Computed values

## a single Hf adatom on bare MgO(100)
r²SCAN+rVV10 results
nearest O neighbor distance at the minimum-energy binding site: 1.93 Å
height h at the preferred adsorption site, above the top atom of the clean surface: 2.17 Å
q_Bader at the most stable adsorption site: -0.04 e
magnitude of the adatom's Hirshfeld magnetic moment (spin only) at the lowest-energy site: 0.00 μB

## reaction MoF6* + SiCl3* → MoF5* + SiCl3F* on Si-terminated hexagonal MoSi2(10-11)
harmonic transition-state theory on rev-vdW-DF2 results
remark: this method missed its lab check on barriers; the surface itself rearranges; only an estimate, as no saddle converged; further bonds break past the saddle
log₁₀(k1/s⁻¹), forward step, per site with θ = 1 for each adsorbed reactant, T = 200 °C: 1.5
log₁₀(k1/s⁻¹), forward step, per site with θ = 1 for each adsorbed reactant, T = 300 °C: 3.3
log₁₀(k1/s⁻¹), forward step, per site with θ = 1 for each adsorbed reactant, T = 400 °C: 4.6
log10(k_rev/s⁻¹) at 300 °C, per site at unit coverages: -1.3

## vacuum-separated ZrO2 (011) slab containing 8 cation planes and constructed from the non-centrosymmetric orthorhombic structure (space group Pca2_1), bulk polarization along c, pristine surfaces
one-shot HSE06 on r²SCAN+rVV10 orbitals and geometries results
remark: this method missed its lab check; it may have no barrier to the lower form; only metastable; the k-mesh can miss a band edge
ionization energy from the bulk VBM at the positive polar surface: 6.09 eV
E_vac − E_VBM(bulk) at the negative polar surface: 7.79 eV

## polar orthorhombic (Pca21) Hf0.5Zr0.5O2 with Be on 3.12% of the cation sites and compensating vacancies on 1.56% of the O sites, ε = 0% (biaxial), (111) film, Zr16Hf15BeO63 SQS supercell, uniform P reversal along the tetragonal-mediated path
DFT-PBEsol results
remark: the same calculation in r2SCAN+rVV10 missed its lab check; the tetragonal structure is distorted; real films switch at far lower fields
intrinsic coercive field from the maximum slope of the switching path, forward: 12.1 MV/cm
intrinsic switching field from the maximum slope of the energy path, backward: 9.6 MV/cm

## ruthenium oxide (RuO2) [P42/mnm, no. 136], V_Ru–S complex, relative to the defect-free crystal, S adjacent to 3 O, H2S as S source and H2 as by-product, pure Ru as reservoir for the removed Ru
PBEsol on rescaled r²SCAN geometries results
remark: not checked against measurements; run without spin, though r2SCAN would give the crystal moments
solution energy without ZPE correction: 2.49 eV
ΔE_sol (with r2SCAN ZPE correction): 2.45 eV

## reduced-density amorphous SiO2, reaction Si-O + H2 → Si-H + H-O of one molecule with one Si-O bond, for one 1.63 Å Si–O bond chosen for its low-energy transition state, attacked Si coordinated by 4 O, leaving O by 2 Si, Si–O–Si angle 125°
r²SCAN+rVV10 results
remark: the glass is a bond-switching model
calculated E_LUMO − E_HOMO at Γ for the starting cell without the molecule: 6.31 eV
calculated reactant-state energy gap of the cell at the Gamma point (molecule alongside): 6.34 eV
calculated zone-centre energy gap of the cell at the reaction's saddle point: 6.00 eV
calculated cell bandgap at the Γ point after the reaction: 6.29 eV

## diamond cubic Si [Fd-3m], C on Si's site next to interstitial Cl, net spin 0 μB at charge +1 and 1 μB at charge 0
r²SCAN + one-dimensional multiphonon theory with HSE06 coupling results
remark: from an extrapolated curve; near or past the s-wave limit, so it only shows fast capture; such values missed their lab check badly, and real capture can be far faster
direct multiphonon electron capture cross-section at 300 K, charge state +1: 7.6e-13 cm²

## silicon (space group Fd-3m) with a substitutional selenium concentration of 1.5×10²¹ atoms/cm³ (3.12 at.%), periodically repeated neutral dopants, lattice constants fixed at the undoped r2SCAN values, no SOC
DFT-r2SCAN results
remark: not checked against measurements; its carriers are neither clearly free nor bound; the conduction band edge is ill-defined
doping-induced shift of the lowest level of the split conduction band edge: -0.349 eV
unfolded spectral weight of the lowest component of the split conduction band minimum: 62 %
ΔEC on doping, 2nd-lowest sublevel of the split edge: 0.227 eV
unfolding weight of the second CBM sublevel in order of increasing energy: 33 %